Simulation summary

* Ca1 F1 H3 K2 [Immm]: DFT-r2SCAN hole mass (harmonic mean over directions) 1.733 m_e
* ordered In0.4Al0.6As0.8P0.2 [R3m]: DFT-r2SCAN hole mass (harmonic mean over directions) 0.215 m_e
* As1 Be1 P1 Sn1 [I2_12_12_1]: DFT (LDA) hole mass (harmonic mean over directions) 0.179 m_e, shear modulus (Hill average) 48.08 GPa, Young's modulus (Hill average) 119.2 GPa, Poisson's ratio (Hill average) 0.239, longitudinal speed of sound in a polycrystal 5.427 km/s, transverse speed of sound in a polycrystal 3.177 km/s
* Mg1 O7 Sb2 Zn1 [C2]: PBEsol+D3(BJ) (remark: doubtful) hole mass (harmonic mean over directions) 3.574 m_e